DFT results

Crystal; System; Method; Remark; Result
a-TiO (atomic ratio Ti:O = 33.3:66.7); Cr substituting for Ti (CrTi), site average; HSE06 hybrid DFT; "this method missed its lab check; a learned potential made the glass"; "E_t − E_V, vertical transition +2 → +1 2.50 eV; unrelaxed charge transition level, energy below E_CBM, +2 → +1 in the +2 geometry 1.74 eV"
a-HfO (atomic ratio Hf:O = 33.3:66.7); Co substituting for Hf (CoHf), site average; HSE06 hybrid DFT; "this method missed its lab check; a learned potential made the glass"; "E_t − E_V, vertical transition -2 → -1 0.91 eV; unrelaxed charge transition level, energy below E_CBM, -2 → -1 in the -2 geometry 4.71 eV; E_t − E_V, vertical transition -3 → -2 3.67 eV; unrelaxed charge transition level, energy below E_CBM, -3 → -2 in the -3 geometry 1.92 eV"